Calculated properties

hexagonal NbLuSe4 (No. 187) by PBE -> average DOS within approximately ±0.2 eV of the Fermi level 1.059 states/eV per atom
hexagonal Mg2Li (No. 187) by LDA -> average DOS within approximately ±0.2 eV of the Fermi level 0.432 states/eV per atom, total energy with respect to the P-3m1 structure -10.56 meV/atom
TaNb3VN5 (R3m) by PBEsol -> average DOS within approximately ±0.2 eV of the Fermi level 0.529 states/eV per atom
MnTe, two-dimensional crystal by PBE (remark: not the ground state) -> average DOS within approximately ±0.2 eV of the Fermi level 0.634 states/eV per atom, near-E_F spin polarization 52.63 %, largest on-site spin moment 1.623 μB
orthorhombic Ga4NAs3 (No. 65), at 12 GPa by PBEsol -> average DOS within approximately ±0.2 eV of the Fermi level 0.334 states/eV per atom
orthorhombic BiFeI (No. 31), -2.25% uniaxial strain along [001] by PBE -> average DOS within approximately ±0.2 eV of the Fermi level 0.730 states/eV per atom, near-E_F spin polarization -48.13 %, largest on-site spin moment 1.848 μB
Ga4PbSi (R3m), +1% uniaxial strain along [0001] by TPSS -> average DOS within approximately ±0.2 eV of the Fermi level 0.421 states/eV per atom
trigonal ReAl2 (No. 164) by PBEsol -> average DOS within approximately ±0.2 eV of the Fermi level 0.236 states/eV per atom, mean carrier speed at the Fermi energy 8.011 10⁵ m/s, elastic constant C11 344.7 GPa, elastic constant C12 127.0 GPa, elastic constant C13 84.29 GPa, elastic constant C33 419.7 GPa
orthorhombic ScB3N4 (No. 25), on the lattice of AlB3N4 by r²SCAN+rVV10 -> average DOS within approximately ±0.2 eV of the Fermi level 0.174 states/eV per atom
tetragonal VTaSe5 (No. 107) by PBE -> average DOS within approximately ±0.2 eV of the Fermi level 0.664 states/eV per atom
B2 NiMn (Pm-3m), at 20 GPa by PBEsol -> average DOS within approximately ±0.2 eV of the Fermi level 0.884 states/eV per atom, mean carrier speed at the Fermi energy 3.271 10⁵ m/s, near-E_F spin polarization -44.30 %, largest on-site spin moment 3.290 μB, Drude ħω_p (rms average over x, y and z) 5.896 eV, ω_p (basal plane) 5.747 eV
MnP-type PdSi (No. 62), -0.75% biaxial strain in the (001) plane by PBE -> average DOS within approximately ±0.2 eV of the Fermi level 0.265 states/eV per atom, E(ε) − E(0) 1.151 meV/atom, mean in-plane normal stress in the tension-positive convention -1.623 GPa
ordered W0.5Mo0.5Te2, two-dimensional crystal, -1% biaxial strain in its plane by PBEsol -> average DOS within approximately ±0.2 eV of the Fermi level 0.205 states/eV per atom, E(ε) − E(0) 3.120 meV/atom, avg. in-plane σ_2D (tension > 0) -1.356 N/m
trigonal Nd2O2Se (No. 164), +2% biaxial strain in the (0001) plane by PBEsol -> average DOS within approximately ±0.2 eV of the Fermi level 5.091 states/eV per atom, near-E_F spin polarization 100 %, largest on-site spin moment 3.024 μB
Ti2VPtSi4 (Pm), at 4 GPa by PBEsol -> average DOS within approximately ±0.2 eV of the Fermi level 0.499 states/eV per atom
trigonal Al2ZnCSi (No. 156), at 3 GPa by PBE -> average DOS within approximately ±0.2 eV of the Fermi level 0.246 states/eV per atom
tetragonal Mn2B (No. 140) by PBEsol -> average DOS within approximately ±0.2 eV of the Fermi level 0.809 states/eV per atom
Bi2Te3-type In2Te3, on the lattice of Sb2Te3 by PBE+D3(BJ) -> average DOS within approximately ±0.2 eV of the Fermi level 0.330 states/eV per atom
MnCoCuPb (F-43m) by r2SCAN -> average DOS within approximately ±0.2 eV of the Fermi level 0.535 states/eV per atom, mean carrier speed at the Fermi energy 4.527 10⁵ m/s, near-E_F spin polarization -49.16 %, largest on-site spin moment 3.779 μB
trigonal Ge2Ga2Te5 (No. 164), +3% biaxial strain in the (0001) plane, other dimensions held by rev-vdW-DF2 -> average DOS within approximately ±0.2 eV of the Fermi level 0.389 states/eV per atom, mean in-plane normal stress in the tension-positive convention 2.624 GPa
orthorhombic MoIrO5 (No. 38), +1.6% biaxial strain in the (001) plane by PBEsol -> average DOS within approximately ±0.2 eV of the Fermi level 0.295 states/eV per atom, mean in-plane normal stress in the tension-positive convention 8.407 GPa
hexagonal GaS (No. 194), started as NiAs type by PBE+D3(BJ) -> average DOS within approximately ±0.2 eV of the Fermi level 0.300 states/eV per atom, mean carrier speed at the Fermi energy 7.489 10⁵ m/s, total energy with respect to the P63/mmc structure 243.3 meV/atom
orthorhombic SnCu3Ag3Sb (No. 25), +1% biaxial strain in the (001) plane by PBEsol -> average DOS within approximately ±0.2 eV of the Fermi level 0.225 states/eV per atom, E(ε) − E(0) 1.309 meV/atom, mean in-plane normal stress in the tension-positive convention 1.255 GPa
NbSe2, sheet, +0.75% biaxial strain in its plane by LDA -> average DOS within approximately ±0.2 eV of the Fermi level 0.919 states/eV per atom, E(ε) − E(0) 1.541 meV/atom, avg. in-plane σ_2D (tension > 0) 0.911 N/m